Simulation summary

formula	symmetry	theory	remark	result
CaBi	P63/mmc	r2SCAN+rVV10	-	small-sphere absorption in water over the 400–700 nm range 17 μm²/μm³; small-sphere absorption in water over the 700–1350 nm range 0.54 μm²/μm³
Ba2La4As3O2	I4/mmm	r2SCAN+rVV10	-	position of the reflectivity dip 660 nm; reflectance at the dip 20 %
CaMgAuAl	Cmc21	r2SCAN	-	average Bader volume of Ca 14.9 Å³; average Bader volume of Mg 8.9 Å³; average Bader volume of Au 40.7 Å³; average Bader volume of Al 22.8 Å³
AgNiF4	P21/c	r2SCAN+U	-	average volume per atom 12.6 Å³ per atom
Ba2InO3Br	P4/nmm	r2SCAN shifted to the HSE06 gap	-	n(0) 1.95; high-frequency dielectric constant ε_∞ 3.81; real refractive index (589 nm) 2.00; Δn (long-wavelength limit) 0.007; birefringence at a wavelength of 589 nm 0.008; reciprocal dispersive power 28
Fr3UCl6	P21/c	r2SCAN+U	-	J_s 0.083 T
Na(H3PO4)(HSO4)	P21	r2SCAN+rVV10	-	m_e* 0.53 m_e
YMnAl4	Pmma	r2SCAN	-	average Bader volume of Y 16.6 Å³; average Bader volume of Mn 29.1 Å³; average Bader volume of Al 15.1 Å³
ZnNi3B4O10	P1	r2SCAN+U	-	calculated minimum direct band gap 4.11 eV
La2MgSi3	Fmmm	r2SCAN	-	optical dielectric constant (real part, 633 nm) 2.7; Im(ε) at 633 nm 12
NiCu6Zn5	Immm	r2SCAN	-	E_form -0.09 eV per atom
ScMn2	Cmcm	r2SCAN	metallic, and in good metals electrons carry most of the heat	bulk/shear modulus ratio 1.10; longitudinal acoustic velocity 5.35 km s⁻¹; transverse sound velocity 3.43 km s⁻¹; mean sound velocity v_m 3.76 km s⁻¹; characteristic Debye temperature Θ 438 K; minimum lattice thermal conductivity 1.0 W/m·K